{"compound": "ruthenium", "space_group": "Fm-3m, no. 225", "system": "under uniaxial tension along [221], all other stress components relaxed", "method": "DFT (PBEsol)", "remark": "past the first instability in r2SCAN", "true stress at 17.5% tensile strain [GPa]": 41.6}
{"compound": "amorphous In-Zn oxide (In:Zn = 1:3)", "system": "O atom (bonded to 2 In and 2 Zn at 2.01 to 2.21 Å), defect-free, quenched sample 5", "method": "r²SCAN with semicore states", "remark": "such values missed their lab check; a learned potential made the glass", "¹⁷O quadrupole coupling C_Q (eQV_zz/h) [MHz]": 1.80}
{"compound": "the reaction H2O* → OH* + H* on Rh(111) precovered with 3.0 CH2CHCH2 per nm²", "system": "1.01 nm² cell", "method": "r²SCAN+rVV10//rev-vdW-DF2", "remark": "not checked against measurements; the slab's lower magnetic state isn't used", "ΔE of reaction with adsorbates at infinite separation [eV]": -0.31}
{"compound": "amorphous In-Ga-Zn-O (In:Ga:Zn = 3:1:2)", "system": "O atom (bonded to 2 In, 1 Ga and 1 Zn; 3.34 Å from the defect) at an O vacancy (charge 0; the missing O was bonded to 4 In; nearest metals In at 2.0 Å, In at 2.1 Å, In at 2.2 Å, In at 2.6 Å and Ga at 3.5 Å)", "method": "DFT (r2SCAN)", "remark": "such values missed their lab check; a learned potential made the glass; includes a lasting rearrangement of the glass", "¹⁷O quadrupole coupling C_Q (eQV_zz/h) [MHz]": -2.60, "ηQ": 0.68}
{"compound": "α-cristobalite SiO2(101) surface with 4.9 single silanol groups per nm²", "system": "band of the Si-O stretch of OH bonded to Ga and Si (mixed with the Si-O stretch of OH bonded to Hf and Si; one mode per cell) at the reacting site after the step Ga-O-H* + HfCl4 → Ga-O-HfCl3* + HCl (earlier: GaMe3 binds at O-H and loses Me as CH4, then H2O replaces the grafted group's Me with OH, releasing CH4 (twice)), cell area 1.6 nm²", "method": "DFT (PBEsol)", "remark": "not checked against measurements; another conformer than in r2SCAN+rVV10; the product may have lower forms; rough, from few k-points", "sum of the two in-plane components of the infrared intensity per cell [km/mol]": 370}
{"compound": "divanadium nitride", "space_group": "P-31m, no. 162", "system": "O_i diffusion, at the highest saddle for 3D diffusion, O coordinated by 6 V, host N displaced off lattice sites", "method": "DFT (r2SCAN)", "remark": "rough, from a coarse k-mesh", "relaxation volume ΔV_rel [Å^3]": 7.4}
{"compound": "iridium interstitial in amorphous SiOCN with 11% hydrogen", "system": "charge state q = +3, lowest-energy site per supercell, averaged over supercells", "method": "DFT (r2SCAN)", "remark": "the glass is a bond-switching model; charge or spin leaves the guest in some cells", "net Bader charge of Ir [e]": -0.05, "net spin moment [Bohr magnetons]": 0.7}
{"compound": "N on O's site with added H near the interface of amorphous Al2O3 on β-Ga2O3(-201)", "system": "interface 1, 3.3 Å deep in β-Ga2O3", "method": "HISS", "remark": "one site in one model; not checked against measurements", "binding energy of H relative to a free H atom (positive if bound), charge state +2 before and after binding [eV]": 3.61, "binding energy of H relative to a free H atom (positive if bound), charge state 0 before and after binding [eV]": 4.53, "binding energy (positive if bound) relative to a free H atom (Fermi level at mid-gap of β-Ga2O3) [eV]": 4.53, "binding energy (positive if bound) relative to a free H atom (Fermi level at the CBM of β-Ga2O3) [eV]": 2.77}
{"compound": "a-InGaO (In:Ga = 2:1)", "system": "O atom (of a hydroxyl; neighbours In at 2.09 Å (which has 6 O), In at 2.32 Å (6 O), In at 2.39 Å (7 O); H at 0.986 Å; 0.99 Å from the defect) at interstitial H (charge -1; as a hydroxyl; nearest metals In at 2.1 Å, In at 2.4 Å, In at 2.4 Å, In at 2.7 Å and In at 2.8 Å)", "method": "LAK on r²SCAN geometries", "remark": "such values missed their lab check; a learned potential made the glass; the structure isn't a minimum in HSE06; it may ionize in a larger cell; metals trap two of the electrons, and in HSE06 such forms are almost never as stable as charge +1", "¹⁷O quadrupole coupling C_Q (eQV_zz/h) [MHz]": -6.51, "ηQ": 0.48}
{"compound": "Si substituting for Co at the coincidence interface of B20 CoSi(001) with TiN(001)", "system": "one antisite atom per 0.77 nm², 4:9 coincidence of surface cells, 0° rotation, TiN strained by -2.4% and -2.4%", "method": "DFT (r2SCAN)", "remark": "not checked against measurements; an idealized interface, with no sites tried inside the TiN; r2SCAN probably overstates its magnetism; the host has moments that may be an artifact; the interface was relaxed in a higher electronic state", "free-surface segregation energy from a substitutional site in bulk CoSi (negative if bound) (antisite atom on the TiN fracture surface) [eV]": -1.03}
{"compound": "surface reaction CoCl2* → CoCl* + Cl* on silicon-terminated CoSi2(111) precovered with 3.6 N(CH3)2/nm²", "system": "surface cell area 1.12 nm²", "method": "harmonic transition-state theory on rev-vdW-DF2", "remark": "this method missed its lab check on clean surfaces' barriers; the layer rearranges into a higher form than its reference, and a lower one may exist", "log10 k_fwd (s⁻¹) at 200 °C": 8.7, "log10 k_fwd (s⁻¹) at 300 °C": 9.4, "log10 k_fwd (s⁻¹) at 400 °C": 10.0, "300 °C reverse rate constant per site at unit coverages, log10(k/s⁻¹)": 3.9, "log10 of the reactive sticking coefficient at 300 °C, neglecting site blocking by the layer": 0.0}
{"compound": "H/Si(110) (initially one H atop each surface Si) with 0.8 × 10¹⁴ cm⁻² of added HCl", "system": "recoil ejection of H from the surface, 3.875 eV primary knock-on atom H in the topmost position, 1 H–Si bond to the slab, directed along the normal toward vacuum, 1.25 nm² cell, 0 K, one simulation", "method": "r²SCAN molecular dynamics", "force on hydrogen directed back towards the surface at 2.08 fs [eV/Å]": 2.92, "force on hydrogen directed back towards the surface at 4.75 fs [eV/Å]": 2.47, "force on hydrogen directed back towards the surface at 8.68 fs [eV/Å]": 0.89, "force on hydrogen directed back towards the surface at 14.18 fs [eV/Å]": 0.39}
{"compound": "bare amorphous HfO2", "system": "C atom (in CH3O; bonded to 3 H and O) of reacted MeOH (split into CH3O (on Hf) and H (on O)), coverage 0.84 per nm²", "method": "r²SCAN+rVV10", "remark": "one small patch, and a learned potential made the glass; other products may be lower", "shortest C–H bond length [Å]": 1.09, "max. C-H bond distance [Å]": 1.10, "r(C-O) [Å]": 1.40, "height relative to the topmost heavy atom of the surface before adsorption [Å]": 1.2}
{"compound": "aqueous oxidation of the Si-Si bond of Si(NH2)3-SiH3 (a cluster model of silicon-rich nitride) by H2O2", "system": "microsolvated by 3 additional H2O, c(etchant) = 1 mol/L, oxidation in multiple steps", "method": "LC-ωPBE-D3(BJ)/SMD//B3LYP-D4", "remark": "this method missed its lab check; the change with temperature is unreliable", "common logarithm of the transition-state theory (TST) rate per bond per second in 1 molar etchant at 80 °C": 3.1}
{"compound": "amorphous In-Ga-Zn-O (In:Ga:Zn = 1:4:1)", "system": "H atom (neighbours Zn at 1.65 Å (which has 4 O), Zn at 1.69 Å (3 O); nearest O at 2.41 and 2.65 Å) at interstitial H (charge -1; as H on metal; nearest metals Zn at 1.7 Å, Zn at 1.7 Å, Ga at 2.6 Å, Ga at 3.1 Å and In at 3.3 Å)", "method": "DFT (r2SCAN)", "remark": "such values missed their lab check, which had only other elements; a learned potential made the glass; usually not the lowest form at this charge; the sign means little, as η is near 1", "²H QCC (C_Q) [MHz]": -0.043, "ηQ": 0.97}
{"compound": "reaction Ni(EtCp)2* → Ni(EtCp)* + (EtCp)* on Al/Ni-terminated NiAl(110) precovered with 21.9 Ni per nm²", "system": "surface cell area 1.64 nm²", "method": "harmonic transition-state theory on optB88-vdW//rev-vdW-DF2", "remark": "the same calculation in rev-vdW-DF2 missed its lab check on clean surfaces' barriers; the program warned about an electronic state; the path may rise further; only an estimate, as no saddle converged; may be too fast, as any rise to the separated fragments isn't counted", "log10 k_fwd (s⁻¹) at 200 °C": 2.7, "log10 k_fwd (s⁻¹) at 300 °C": 4.4, "log10 k_fwd (s⁻¹) at 400 °C": 5.6, "log10 of the reaction probability per incident gas molecule at 300 °C": 0.0}
{"compound": "amorphous InGaZnO4 with 6.9 OH per nm²", "system": "band of the antisymmetric C-H stretch of CH3 bonded to C (4 modes per cell) at the reacting site after the step O-AlMe(OiPr)* + H2O → O-Al(OH)(OiPr)* + CH4 (earlier: AlMe2(OiPr) monomer binds at O-H and loses Me as CH4), 1.2 nm² cell", "method": "rev-vdW-DF2", "remark": "not checked against measurements; one small patch, and a learned potential made the glass; the product may have lower forms", "infrared band strength per cell for out-of-plane polarisation [km/mol]": 12}
{"compound": "h-boron nitride", "system": "Si–C defect pair (Si_B–C_B), at the measured lattice, charge +1, spin 1/2, about C1 symmetry, nucleus: B with 3 N at 1.43 to 1.46 Å, 2.64 Å from the atom with the most spin", "method": "hybrid DFT (HSE06)", "remark": "in a test radical the isotropic part was over 25% off the all-electron value", "isotropic component of the boron-11 hyperfine interaction [MHz]": -1.77, "¹¹B anisotropic hyperfine constant b (A∥ = a + 2b) [MHz]": -0.67}
{"compound": "O vacancy decorated with 2 F atoms in the interfacial region of amorphous HfO2 on monolayer MoS2", "system": "z = 1.1 Å into amorphous HfO2, with z = 0 at interface 1", "method": "HSE06+D3(BJ)", "remark": "one site in one model", "net magnetic moment (spin only) in charge state 0 [Bohr magnetons]": 0.00}
{"compound": "SiHCl3/Cl-covered δ-Ni2Si(100) (b < a < c, Ni-terminated, 5.7 Cl/nm²)", "system": "surface cell area 1.05 nm²", "method": "rev-vdW-DF2", "net Bader charge of the adsorbate [e]": -0.03, "work-function difference between the surface with and without the adsorbate [eV]": -0.07, "harmonic ν_max of the adsorbate [cm-1]": 1816}
{"compound": "bare W(110) slab", "system": "S atom (bonded to 4 W of the surface) of reacted COS (split into CO (on W) and S (on W)), adsorbate coverage of 0.88 per nm²", "method": "r²SCAN+rVV10", "remark": "other products may be lower", "minimum adsorbate–substrate bond length d(S–W) [Å]": 2.39, "max. S-W bond length (adsorbate-substrate) [Å]": 2.89, "height relative to the topmost heavy atom of the surface before adsorption [Å]": 1.7}
{"compound": "a-InGaO (In:Ga = 1:1)", "system": "O atom (of a hydroxyl; neighbours Ga at 1.81 Å (which has 4 O), Ga at 1.90 Å (4 O); H at 1.016 Å; 1.02 Å from the defect) at interstitial H (charge -1; as a hydroxyl; nearest metals Ga at 2.4 Å, Ga at 2.6 Å, Ga at 2.6 Å, In at 2.7 Å and In at 3.4 Å)", "method": "LAK on r²SCAN geometries", "remark": "such values missed their lab check; a learned potential made the glass; metals trap two of the electrons, and in HSE06 such forms are almost never as stable as charge +1", "¹⁷O quadrupole coupling C_Q (eQV_zz/h) [MHz]": 6.48, "ηQ": 0.48}
{"compound": "pristine GaN(10-10)", "system": "band of the symmetric C-H stretch of CH3 bonded to Si (the higher in wavenumber of 2 such; 2 modes per cell) at the reacting site after the step SiMe3(NMe2) → SiMe3* + NMe2*, cell area 1.0 nm²", "method": "r²SCAN+rVV10", "remark": "not checked against measurements; the product may have lower forms", "infrared band strength per cell for out-of-plane polarisation [km/mol]": 12}
{"compound": "a-GaZnO (Ga:Zn = 1:5)", "system": "Zn atom (neighbours O at 1.91, 1.95 and 1.99 Å; H at 1.78 Å; nearest metal Zn at 2.88 Å; 1.78 Å from the defect) at an O vacancy holding one H (charge +1; as H on metal; the missing O was bonded to 4 Zn; nearest metals Zn at 1.6 Å, Zn at 2.0 Å, Zn at 2.1 Å, Zn at 2.9 Å and Zn at 3.5 Å)", "method": "DFT (r2SCAN)", "remark": "not checked against measurements; a learned potential made the glass; without the cell's charged background, about 0.2 eV higher per unit of positive charge; with the core hole its sign may differ", "initial-state ΔBE(Zn 1s) vs. the Zn mean in the defect-free film [eV]": 0.46, "defect-induced initial-state shift in the Zn 1s binding energy of the same atom [eV]": 0.76}
{"compound": "single H-for-Si substitution 5.0 Å under the mixed Ni–Si termination of NiSi(010)", "system": "axes b < a < c, H sits at the side of the vacancy, whose formation is included", "method": "RPBE on rescaled rev-vdW-DF2 geometries", "remark": "the same calculation in rev-vdW-DF2 missed its lab check on pure metals", "defect formation energy of substitutional H at Si site, referenced to gaseous ½ H2 and elemental solid Si [eV]": 1.54}
{"compound": "pristine MgO (100) facet", "system": "O atom (in C5HF6O2; bonded to C, and to Mg of the surface; accepting an H bond from O; one of 2 alike) of reacted hexafluoroacetylacetone (enol) (split into C5HF6O2 (on Mg) and H (on O)), adsorbate coverage of 0.71 per nm²", "method": "r²SCAN ΔSCF on r²SCAN+rVV10 geometries", "remark": "not checked against measurements; other products may be lower", "initial-state part of the O 1s shift (relative to O bonded to C in gaseous Hhfac) [eV]": -1.31}
{"compound": "bare Ir(111)", "system": "gain peak (mostly the C-O stretch of CO bonded to three Ir) in the infrared difference spectrum (after less before, reacting groups only, field normal to the surface, 20 cm-1 line width) of the step CoCp(CO)2 → Co(C5H5)(CO)* + CO*, 1.0 nm² cell", "method": "r²SCAN+rVV10", "remark": "not checked against measurements; the product may have lower forms", "increase in IIR per cell, reported as one line of the same peak amplitude [km/mol]": 43}
{"compound": "the reaction SiH2Cl2* → SiH2Cl* + Cl* on Si-terminated C54-TiSi2(111) precovered with 5.9 I per nm²", "system": "1.36 nm² cell", "method": "RPBE//rev-vdW-DF2", "remark": "the layer has a lower arrangement that the search missed; the surface itself rearranges; counts from the reactant's rearranged layer; the saddle is mainly another motion than the bond's breaking", "transition-state energy relative to the gas-phase reactant [eV]": 2.15}
{"compound": "amorphous In-Ga-Zn-O (In:Ga:Zn = 2:1:3)", "system": "O atom (neighbours Zn at 1.95 Å (which has 2 O), Zn at 2.06 Å (4 O), In at 2.23 Å (6 O), In at 2.28 Å (6 O); 3.77 Å from the defect) at an O vacancy holding one H (charge 0; as H on metal; the missing O was bonded to 1 In and 2 Zn; nearest metals Zn at 1.9 Å, In at 2.2 Å, Zn at 2.2 Å, In at 2.8 Å and Zn at 3.1 Å)", "method": "LAK on r²SCAN geometries", "remark": "a learned potential made the glass; it may ionize in a larger cell; this form is never the stable one in HSE06", "l = 0 component of the spin population in the atom's PAW augmentation sphere [electrons]": 0.007, "p-projected spin density integrated over the atomic PAW sphere [electrons]": 0.055}
{"compound": "the reaction CH2N* → HCN* + H* on Si/Ti-terminated Ti5Si3(0001)", "method": "harmonic transition-state theory on r²SCAN+rVV10//rev-vdW-DF2", "remark": "the same calculation in rev-vdW-DF2 missed its lab check on barriers; run without spin, with rev-vdW-DF2's change with spin added; the program warned about an electronic state", "log10 k_fwd (s⁻¹) at 200 °C": 8.8, "log10 k_fwd (s⁻¹) at 300 °C": 9.5, "log10 k_fwd (s⁻¹) at 400 °C": 9.9, "300 °C reverse rate constant per site at unit coverages, log10(k/s⁻¹)": -6.2}
{"compound": "pristine AlN (10-10) facet", "system": "C atom (bonded to O and Mo; C-O 1.21 Å, C-Mo 1.95 Å; one of 2 alike) of intact adsorbed Mo(CO)6, adsorbate coverage of 1.08 per nm²", "method": "PBEsol ΔSCF on r²SCAN+rVV10 geometries", "remark": "its lab check passed, but had no case like this; a bond of the surface opens", "binding energy Eb of the carbon 1s level with respect to the vacuum level of the surface without adsorbates (calibrated to one measured line) [eV]": 290.74}
{"compound": "HF-exposed β-Si3N4(0001) with 6.0 OH/nm² and 6.0 NH/nm², after 4.0 HF/nm² had adsorbed", "system": "1.50 nm² surface cell", "method": "r²SCAN+rVV10", "remark": "a rebuilt layer, which a real surface needn't reach; the starting surface has a lower form", "mean net atomic charge (Bader) before modification, surface N that gains 1 added H neighbors [e]": -2.40, "post-modification mean Bader charge of surface N bound to 1 added H [e]": -1.99, "starting mean length of the surviving N–Si back bonds at surface N to which 1 added H will be bonded [Å]": 1.716, "dbb(N–Si), mean over intact back bonds, after modification, surface N bonded to 1 added H [Å]": 1.715}